First-principles data

Crystal	Symmetry	Functional	Calculated minimum vertical band gap [eV]
LiPSe2	Cc	HSE06@PBE	1.525